Computed values

crystal; symmetry; case; method; remark; result
cubic yttrium(III) oxide; -; Al_Y–F_O, +1 charge state, on the yttrium site with 6 oxygen neighbors between 2.25 and 2.33 Å; r2SCAN meta-GGA; -; "Bader charge on a single O atom at 1.9 Å from the defect centre -1.57 e; mean QTAIM charge q(O) of 2 atoms 2.0 Å from the centre of the defect -1.56 e; Bader charge on a single Y atom at 2.6 Å from the defect centre 2.22 e; mean QTAIM charge q(Y) of 2 atoms 2.7 Å from the centre of the defect 2.21 e; Bader charge on a single O atom at 3.3 Å from the defect centre -1.57 e; mean QTAIM charge q(O) of 2 atoms 3.4 Å from the centre of the defect -1.46 e"
loss of one O atom from adsorbed CCHCHCHCO to the Ir(100) surface, leaving CCHCHCHC* and O*; -; -; RPBE//rev-vdW-DF2; not checked against measurements; reaction energy at infinite separation of the adsorbed species 0.14 eV
a-Ga-Zn-O (cation ratio Ga:Zn = 5:1); -; "Ga atom (bonded to 4 O; 2.95 Å from the defect) at interstitial H (charge -1; as H on metal; nearest metals Ga at 1.6 Å, Ga at 1.7 Å, Ga at 2.8 Å, Ga at 3.0 Å and Ga at 3.1 Å)"; r2SCAN meta-GGA; "such values missed their lab check; a learned potential made the glass; usually not the lowest form at this charge; the sign means little, as η is near 1"; "C_Q(⁷¹Ga) -10.0 MHz; ηQ 0.96"
gaseous C2F; -; name: fluoroethynyl radical; binary-encounter-Bethe (BEB) theory on G0W0 levels//ωB97X-D3(BJ); not checked against measurements; peak position of the electron-impact ionization cross section 88 eV
t-HfO₂ (space group P42/nmc) with 3.12% of the anion sites occupied by S; -; unstrained Hf₃₂O₆₂S₂ supercell; HSE06 hybrid DFT; "the same calculation in r2SCAN+rVV10 missed its lab check; the tetragonal cell is distorted, and is tetragonal only on average"; "mean static relative permittivity at constant strain 30.4; minimum principal value of the static relative permittivity tensor at fixed strain 23.0; middle principal static relative permittivity at fixed strain 29.4; largest principal static εr at constant strain 38.9"
Be/Sn co-doped rocksalt GaN with 8.33% Be and 8.33% Sn on the cation sites; -; zero pressure, one Ga₄₀Be₄Sn₄N₄₈ SQS; r2SCAN+rVV10; -; "effective coordination number of gallium 5.7; average bond distance of Ga to its bonded neighbors 2.102 Å; effective coordination number of tin 6.0; average bond distance of Sn to its bonded neighbors 2.161 Å; effective coordination number of beryllium 3.0; average bond distance of Be to its bonded neighbors 1.708 Å"
first intermediate in the aqueous oxidation of the Si-Si bond of SiF3-SiH3 (a cluster model of silicon) by H2O2 with NH3; -; "3 further explicit waters, etchant at 1 mol/L, its parts already together, multistep oxidation; at this point: adduct"; ωB97M-V/SMD//B3LYP-D4; -; "Wiberg bond order (WBO) of the silicon–silicon bond to the leaving group 0.90; intrinsic atomic orbital (IAO) charge on the Si center 1.64 e; leaving-silicon IAO charge 0.32 e; new-bond Si–O Wiberg index 0.37"
NiSi₂ (nickel disilicide); Fm3̄m, no. 225; vacancy-assisted In migration, substitutional on the Si site, paired with V_Si; r2SCAN meta-GGA; -; "Bader charge on In at the saddle point 0.61 e; μ(In) at the transition state 0 Bohr magnetons; saddle-point relaxation volume 2.1 Å3; shortest In–Ni separation in the transition-state geometry 2.45 Å; shortest In–Si separation in the transition-state geometry 2.73 Å"
baddeleyite (zirconium oxide); -; Y_Zr–Hᵢ, charge +1, spin 1/2, about C1 symmetry, nucleus: Zr with 7 O at 2.06 to 2.31 Å, 2.13 Å from the atom with the most spin; HSE06 hybrid DFT; "a lower, rearranged state exists; the isotropic part lacks core polarization"; Zr-91 spin-dipolar hyperfine constant A_dip (A∥ = A_iso + 2A_dip) 0.37 MHz
the gas-phase dissociative ionization e⁻ + TaCl4(NMe2) → TaCl4 + NMe2⁺ (rearranged) + 2 e⁻; -; -; r2SCAN-D4//ωB97X-D3(BJ); not checked against measurements; thermochemical reaction threshold ΔE(0 K) 9.13 eV
AlN(101̄0) with F on all top-layer Al sites and H on all top-layer N sites, one atom per site; -; recoil ejection of Al from the surface, Al atom 2.45 Å below the topmost atom, with 4 Al-N bonds to the surface, 23.61 eV recoil along the outward surface normal, 0.93 nm² cell, 0 K, single trajectory; r2SCAN molecular dynamics; -; "outward z-displacement of Al at time 4.21 fs 0.54 Å; outward z-displacement of Al at time 8.71 fs 1.07 Å; outward z-displacement of Al at time 12.7 fs 1.52 Å; outward z-displacement of Al at time 17.81 fs 2.05 Å; outward z-displacement of Al at time 23.41 fs 2.57 Å; outward z-displacement of Al at time 28.55 fs 3.01 Å"
B3-type AlN with cation-site occupancies of 4.17% Sr and 4.17% Hf; -; zero pressure, one Al₄₄Sr₂Hf₂N₄₈ SQS; HSE06 on r2SCAN+rVV10 geometries; not checked against measurements; energy relative to the wurtzite phase 78.6 meV per formula unit
solid V(C8H11)2 (C8H11 has SMILES CC1(C)C=C[CH-]C=C1); -; crystal of discrete molecules packed in P21/c, 4 f.u. in the primitive cell; r2SCAN+rVV10//rev-vdW-DF2; the same calculation in rev-vdW-DF2 missed its lab check on differences between like compounds; "static sublimation energy without vibrational contributions 97.4 kJ/mol; enthalpy of sublimation at 298 K, estimated as the static sublimation energy minus 2RT 92.4 kJ/mol"
dried a-SiO₂ with strained, exposed Si atoms and 1.4 free OH groups per nm²; -; "N atom (in C8H24N4Ta; bonded to 2 C and Ta; accepting an H bond from O; one of 4 alike) of reacted Ta(NMe2)5 (split into C8H24N4Ta (on O) and C2H6N (on Si)), surface concentration Γ = 0.69 nm⁻²"; PBEsol ΔSCF on r2SCAN+rVV10 geometries; "not checked against measurements; one small patch, and a learned potential made the glass; the surface is metastable, as it has a lower form; other products may be lower"; N 1s core-level shift vs. N bonded to 2 C and Ta in gas-phase Ta(NMe2)5, averaged over 5 such atoms 0.57 eV
gaseous Sn(NMe2)4; -; name: tetrakis(dimethylamido)tin (TDMASn); G0W0@ωB97X-D3(BJ)//ωB97X-D3(BJ); not checked against measurements; "ionization energy of occupied level 8, counted from the highest, degenerate levels grouped 13.8 eV; ionization energy of occupied level 9, counted from the highest, degenerate levels grouped 14.7 eV; ionization energy of occupied level 10, counted from the highest, degenerate levels grouped 15.0 eV; ionization energy of occupied level 11, counted from the highest, degenerate levels grouped 15.1 eV; ionization energy of occupied level 12, counted from the highest, degenerate levels grouped 15.6 eV; ionization energy of occupied level 13, counted from the highest, degenerate levels grouped 15.8 eV"
ferroelectric LN; -; Arᵢ center, each chemical potential set to the energy per atom of the pure element; HSE06 hybrid DFT; "a lower state may be missing; not checked against measurements"; formation energy at the VBM for charge state +3 -0.80 eV